[DFT-r2SCAN] F1 Ir1 S1, substitutional Ni impurity at the Ir site in a sheet, 1 in 12: a-axis length = 3.344 angstrom, vertical height h between the lowest and highest atoms = 2.362 angstrom, average distance from the dopant site to its 6 nearest neighbors = 2.221 angstrom, relative change in area per atom = -0.445 %
[SevenNet-0 (machine-learned potential)] Bi2 Ca3 O2 Sr2 (P-4m2): atomic volume = 27 Å³ per atom
[r²SCAN+rVV10] Ge4 Ni3 Tl1 Y2 (P-4m2): N(E) within ~0.4 eV of EF = 0.357 states/eV per atom
[DFT-PBEsol] Pd3Ni3Ge2Si (P31m), neutral Ge-on-Ni antisite, 27-atom cell: N(E) within ~0.4 eV of EF = 0.297 states/eV per atom
[rVV10] Pt5 S1 Se5 Te4 (P3m1), substitutional P impurity at the Se site (site 2 of 5), 1 in 15: N(E) within ~0.4 eV of EF = 0.341 states/eV per atom
[DFT-HSE06] Co6Cu (C2/m), Ga substituting for Co (next to 10 Co and 2 Cu), 1 in 30 (remark: doubtful: it includes the strain energy of another functional's geometry): substitution energy E_sub = -0.3 eV
[DFT-PBEsol] Ga1 Mg8 (I4/mmm), substitutional Si impurity at the Ga site, 1 in 8: substitution energy E_sub = 0.4 eV
[vdW-DF3-opt1] NbMo4CuAl2 (Pm): calculated Eg = 0.0 eV
[DFT-r2SCAN] Ga1 Ge3 Mn4 (R3), neutral Ge-site vacancy, 32-atom cell: N(E) within ~0.4 eV of EF = 0.486 states/eV per atom, DOS spin polarization near EF = -43.89 %, cell spin magnetic moment = 41.1 Bohr magnetons, largest local spin magnetic moment μ_spin = 3.105 Bohr magnetons
[rMS-RPBEl] Cd1 Se2 Te2 Zn3 (P3m1), (11-20) surface plane, 6.3 Å film: valence band maximum below the vacuum level = 5.5 eV
[DFT (LDA)] Pb5CdS6 (C2/m): B0 = 67 GPa
[rVV10] Hf4RuRh (P4/mmm): N(E) within ~0.4 eV of EF = 0.888 states/eV per atom
[DFT-HSE06] double perovskite Ba2CaReO6 (I4/m), substitutional vanadium impurity at the Re site, 1 in 4 (remark: doubtful: it includes the strain energy of another functional's geometry): substitution energy E_sub = -3.4 eV
[EAM (force field)] Cu4 Pd4 Pt1 (I4/mmm): min. optical phonon freq. at Γ (imag. as negative) = 102.8 cm⁻¹
[DFT-HSE06] In7 Ni3 (Im-3m), neutral In interstitial, 40-atom cell, Ni-rich (remark: doubtful: it includes the strain energy of another functional's geometry): ΔEf = 2.3 eV
[DFT-r2SCAN] Ge6 Ni6 V1 (P6/mmm), (10-11) surface plane, 7.5 Å film: N(E) within ~0.2 eV of EF = 0.574 states/eV per atom, DOS spin polarization near EF = -0.10 %, largest local spin magnetic moment μ_spin = 2.439 Bohr magnetons